Calculated properties

formula, symmetry, system, functional, remark, result
MgHg2Zn3S6, Cm, "Ga substituting for Zn (site 3 of 3), 1 in 6", GGA-PBEsol, doubtful: it includes the strain energy of another functional's geometry, energy of substitution 1.1 eV
Hf₃As₂S₃, "P6̄2m, #189", -, MACE-MPA-0 (machine-learned potential), -, bulk modulus 88 GPa
Nb₅Te₄, "I4/m, #87", -, GGA-PBE, -, N(E) within ~0.2 eV of E_F 0.589 states/eV per atom
VNbSe₄, "P2₁/c, #14", "(001) facet, 8.6 Å thick film", r²SCAN, -, calculated band gap 0.0 eV